IrTiSr (space group P4/nmm, No. 129), molybdenum on the titanium site, 1 in 8 by r2SCAN meta-GGA => substitution energy 1.46 eV
ZnCd2Se3 (space group P31m, No. 157), arsenic on the selenium site (next to 3 Cd and 1 Zn), 1 in 18 by GGA-PBEsol => substitution energy 2.00 eV
SnCdAg2S2Se2 (space group Fmm2, No. 42), arsenic on the sulfur site, 1 in 8 by DFT-LDA (remark: doubtful: it includes the strain energy of another functional's geometry) => substitution energy 1.42 eV
Nb5Ba2O9 (space group P4/mmm, No. 123), indium on the niobium site (5-fold site), 1 in 10 by r2SCAN meta-GGA => substitution energy 2.87 eV
Cd3Mg3S2Te4 (space group P1, No. 1), bismuth on the tellurium site (site 3 of 4), 1 in 12 by r2SCAN meta-GGA (remark: doubtful) => substitution energy 2.34 eV
Ba3Au2Zn2P4 (space group P-3m1), Cu substituting for Zn, 1 in 8 by PET-OMat-S (machine-learned potential) => substitution energy 0.60 eV
Ga9Hf2Mg (space group P4/mmm, No. 123), zirconium on the hafnium site, 1 in 8 by GGA-PBEsol => substitution energy -0.43 eV
Zn2PbCs2S4 (space group C2/m, No. 12), chlorine on the sulfur site (3-fold site), 1 in 12 by MACE-MPA-0 (machine-learned potential) => substitution energy -0.21 eV
W2Ru3Ir3 (space group Pm), Ag substituting for Ir (site 3 of 3), 1 in 12 by OFR2 (remark: doubtful: it includes the strain energy of another functional's geometry) => substitution energy 2.23 eV
A15 triniobium germanide, rhodium on the germanium site, 1 in 8 by r²SCAN+SOC => substitution energy 0.00 eV
Ti2Sn (space group P63/mmc), Zr substituting for Ti (14-fold site), 1 in 24 by HSE06 hybrid DFT => substitution energy -0.22 eV
MgHfZrZn (space group P4mm), Ta substituting for Hf, 1 in 8 by r2SCAN meta-GGA => substitution energy 0.63 eV
V5S8 (space group C2/m), Mn substituting for V (site 3 of 3), 1 in 10 by MACE-MPA-0 (machine-learned potential) => substitution energy 0.98 eV
LuSi2NbO8 (space group I-4), Sb substituting for Si (site 2 of 2), 1 in 8 by GGA-PBEsol (remark: doubtful) => substitution energy 6.34 eV
Zn7CdTe8 (space group Cm, No. 8), indium on the zinc site (site 6 of 7), 1 in 21 by PET-MAD-S 1.6 (machine-learned potential) => substitution energy 0.55 eV
Ba2Ca2As2O (space group I4/mmm), S substituting for As, 1 in 10 by optB88-vdW (remark: doubtful: it includes the strain energy of another functional's geometry) => substitution energy -1.11 eV
Cu2RhSc (space group P4/mmm, No. 123), ruthenium on the rhodium site, 1 in 8 by GGA-PBEsol => substitution energy 0.85 eV
Ni3Sb (space group Pm-3n), Bi substituting for Sb, 1 in 8 by AM05 (remark: doubtful: it includes the strain energy of another functional's geometry) => substitution energy 1.24 eV
Al5GaP5As (space group Pm, No. 6), tellurium on the phosphorus site (site 1 of 5), 1 in 10 by HSE06 hybrid DFT => substitution energy 1.66 eV
Mn2CrSi (space group Fm-3m, No. 225), titanium on the manganese site, 1 in 16 by HSE06 hybrid DFT => substitution energy -0.25 eV
Cd5S3Se2 (space group C2), In substituting for Cd (site 1 of 3), 1 in 15 by DFT-LDA (remark: doubtful: it includes the strain energy of another functional's geometry) => substitution energy 0.71 eV
CeMnNi4 (space group F-43m), Sm substituting for Ce, 1 in 4 by GGA-PBEsol => substitution energy 0.88 eV
Al4InPAs4 (space group Cm, No. 8), selenium on the phosphorus site, 1 in 5 by TM (remark: doubtful: it includes the strain energy of another functional's geometry) => substitution energy 0.53 eV
PdTa (space group P4/nmm, No. 129), arsenic on the tantalum site, 1 in 16 by r2SCAN meta-GGA => substitution energy 0.51 eV
Zn4Hg2S3Se3 (space group P1, No. 1), magnesium on the zinc site (site 2 of 4), 1 in 8 by r²SCAN+D3(BJ) (remark: doubtful: it includes the strain energy of another functional's geometry) => substitution energy -1.36 eV
Al4NiCoIr2 (space group P4/mmm, No. 123), gold on the nickel site, 1 in 4 by r2SCAN meta-GGA => substitution energy 0.96 eV
TaTiSi (space group P31m, No. 157), antimony on the silicon site (6-fold site), 1 in 9 by r2SCAN meta-GGA => substitution energy 2.12 eV
BiTlLi2Cl6 (space group R-3, No. 148), sodium on the lithium site, 1 in 6 by SOGGA (remark: doubtful: it includes the strain energy of another functional's geometry) => substitution energy 0.12 eV
RbKPdBr4 (space group Pmmm), Ba substituting for Rb, 1 in 8 by r2SCAN meta-GGA => substitution energy -2.09 eV
In5IrCe (space group P4/mmm, No. 123), tin on the indium site (12-fold site), 1 in 20 by r2SCAN meta-GGA (remark: doubtful: it includes the strain energy of another functional's geometry) => substitution energy 0.03 eV
Ga2In4PAs5 (space group C2, No. 5), tin on the indium site (next to 3 As and 1 P), 1 in 12 by SevenNet-0 (machine-learned potential) => substitution energy 0.39 eV
SnSiGe2 (space group P-4m2, No. 115), boron on the silicon site (site 2 of 2), 1 in 6 by GAM (remark: doubtful: it includes the strain energy of another functional's geometry) => substitution energy 1.53 eV